Computed values

## Sb2OSTe in C2/m
r2SCAN+D3(BJ) results
CBM effective mass: 0.25 m₀